First-principles data

- TmFe₂Ge₂ [No. 139]: r2SCAN unscreened plasma energy of free electrons 3.95 eV, least unscreened plasma energy over polarisations 3.73 eV, lowest plasmon 16.76 eV, plasmonic quality −ε1/ε2 at 633 nm 0.05, sunlight absorbed by an opaque piece 48 %, daylight through a 10 nm film 32 %
- Gd₂AlGe₂ [No. 15]: r2SCAN unscreened plasma energy of free electrons 3.35 eV, least unscreened plasma energy over polarisations 2.26 eV, lowest plasmon 14.85 eV, sunlight absorbed by an opaque piece 47 %, daylight through a 10 nm film 24 %, width of hyperbolic range 0.00 eV
- Sr₂ZnGa₄Al₃ [No. 115]: r2SCAN unscreened plasma energy of free electrons 4.51 eV, least unscreened plasma energy over polarisations 2.35 eV, lowest plasmon 12.89 eV, sunlight absorbed by an opaque piece 41 %, daylight through a 10 nm film 16 %, width of hyperbolic range 0.15 eV
- Co₄Ni₄Ir [No. 139]: r2SCAN unscreened plasma energy of free electrons 5.68 eV, plasmonic quality −ε1/ε2 at 633 nm 0.52, sunlight absorbed by an opaque piece 29 %, daylight through a 10 nm film 18 %, width of hyperbolic range 0.00 eV, mean interband ε2 from 800 to 2500 nm 59
- Ni5GeP [P4/mmm]: r2SCAN unscreened plasma energy of free electrons 3.72 eV, least unscreened plasma energy over polarisations 3.63 eV, lowest plasmon 20.57 eV, plasmonic quality −ε1/ε2 at 633 nm 0.33, sunlight absorbed by an opaque piece 39 %, daylight through a 10 nm film 25 %
- HfNbAl₂ [No. 123]: r2SCAN unscreened plasma energy of free electrons 5.65 eV, least unscreened plasma energy over polarisations 5.56 eV, lowest plasmon 17.29 eV, plasmonic quality −ε1/ε2 at 633 nm 0.35, sunlight absorbed by an opaque piece 40 %, daylight through a 10 nm film 32 %
- Ba2MgIn7 [P-4m2]: r2SCAN unscreened plasma energy of free electrons 3.75 eV, least unscreened plasma energy over polarisations 2.18 eV, lowest plasmon 10.63 eV, plasmonic quality −ε1/ε2 at 633 nm 0.10, sunlight absorbed by an opaque piece 40 %, daylight through a 10 nm film 18 %
- PtCuZn [No. 156]: r2SCAN unscreened plasma energy of free electrons 6.74 eV, least unscreened plasma energy over polarisations 5.62 eV, lowest plasmon 14.27 eV, plasmonic quality −ε1/ε2 at 633 nm 0.41, sunlight absorbed by an opaque piece 36 %, daylight through a 10 nm film 28 %
- Mo2Rh3Ir3 [Amm2]: r2SCAN unscreened plasma energy of free electrons 4.81 eV, least unscreened plasma energy over polarisations 4.32 eV, sunlight absorbed by an opaque piece 34 %, daylight through a 10 nm film 8 %, width of hyperbolic range 0.00 eV, mean interband ε2 from 800 to 2500 nm 53
- MgGa₂Bi [No. 123]: r2SCAN unscreened plasma energy of free electrons 7.66 eV, least unscreened plasma energy over polarisations 7.53 eV, lowest plasmon 13.32 eV, plasmonic quality −ε1/ε2 at 633 nm 0.71, sunlight absorbed by an opaque piece 22 %, daylight through a 10 nm film 12 %
- MgHf4Rh5 [P4/mmm]: r2SCAN unscreened plasma energy of free electrons 4.82 eV, least unscreened plasma energy over polarisations 2.24 eV, lowest plasmon 12.48 eV, plasmonic quality −ε1/ε2 at 633 nm 0.27, sunlight absorbed by an opaque piece 42 %, daylight through a 10 nm film 41 %
- Nb₂RhPt [No. 123]: r2SCAN unscreened plasma energy of free electrons 7.13 eV, lowest plasmon 13.08 eV, plasmonic quality −ε1/ε2 at 633 nm 0.10, sunlight absorbed by an opaque piece 35 %, daylight through a 10 nm film 14 %, width of hyperbolic range 0.00 eV
- Sr2Pt3GaAl4 [P-4m2]: r2SCAN unscreened plasma energy of free electrons 4.88 eV, least unscreened plasma energy over polarisations 2.97 eV, lowest plasmon 13.93 eV, plasmonic quality −ε1/ε2 at 633 nm 0.65, sunlight absorbed by an opaque piece 32 %, daylight through a 10 nm film 28 %
- MgIn [No. 166]: r2SCAN unscreened plasma energy of free electrons 8.63 eV, least unscreened plasma energy over polarisations 7.37 eV, lowest plasmon 11.39 eV, plasmonic quality −ε1/ε2 at 633 nm 0.48, sunlight absorbed by an opaque piece 18 %, daylight through a 10 nm film 12 %
- Nb12IrGa3 [Pmmm]: r2SCAN unscreened plasma energy of free electrons 2.97 eV, least unscreened plasma energy over polarisations 2.60 eV, lowest plasmon 20.05 eV, plasmonic quality −ε1/ε2 at 633 nm 0.18, sunlight absorbed by an opaque piece 34 %, daylight through a 10 nm film 15 %
- Mo₅Mn [No. 65]: r2SCAN unscreened plasma energy of free electrons 5.76 eV, least unscreened plasma energy over polarisations 4.90 eV, lowest plasmon 10.89 eV, plasmonic quality −ε1/ε2 at 633 nm 0.19, sunlight absorbed by an opaque piece 33 %, daylight through a 10 nm film 15 %